{"compound": "cubic Ni4PtZr", "space_group": "F-43m", "method": "EAM (force field)", "remark": "without LO-TO splitting", "highest optical phonon frequency at Γ [cm^-1]": 415}
{"compound": "monoclinic In3AlP3Sb", "space_group": "Pm", "system": "-1.2% uniaxial strain along [100]", "method": "PET-MAD-S 1.6 (machine-learned potential)", "remark": "without LO-TO splitting", "highest optical phonon frequency at Γ [cm^-1]": 414}
{"compound": "tetragonal Zn2MgBeTe4", "space_group": "P-42m", "method": "PET-OMat-S (machine-learned potential)", "remark": "without LO-TO splitting", "highest optical phonon frequency at Γ [cm^-1]": 402}
{"compound": "trigonal ZnCd3S3Te", "space_group": "P3m1", "system": "+1.5% biaxial strain in the (0001) plane", "method": "DFT-PBEsol", "remark": "without LO-TO splitting", "highest optical phonon frequency at Γ [cm^-1]": 311}
{"compound": "tetragonal Be4CsP3", "space_group": "P4/mmm", "method": "GAM", "remark": "without LO-TO splitting", "highest optical phonon frequency at Γ [cm^-1]": 619}
{"compound": "Ga3Al3N2As4", "space_group": "P3m1", "system": "on the lattice of In3Al3N2As4", "method": "DFT-PBEsol", "remark": "without LO-TO splitting", "highest optical phonon frequency at Γ [cm^-1]": 632}
{"compound": "RhAlBr6", "space_group": "C2", "method": "r2SCAN+D3(BJ)", "remark": "without LO-TO splitting", "highest optical phonon frequency at Γ [cm^-1]": 311}
{"compound": "orthorhombic Cd3CaO4", "space_group": "Pmmm", "method": "hybrid DFT (HSE06)", "remark": "without LO-TO splitting", "highest optical phonon frequency at Γ [cm^-1]": 452}